Calculated properties

formula  system  theory  average Born effective charge of Mg [e]  average Born effective charge of Hf [e]  average Born effective charge of Mo [e]  average Born effective charge of O [e]
Mg- and Mo-codoped o-HfO$_{2}$ (Pca2₁), Mg at 6.25% and Mo at 6.25% of the cation sublattice  stress-free, one quasi-random Hf28Mg2Mo2O64 cell  r²SCAN+rVV10  2.36  5.24  6.25  -2.56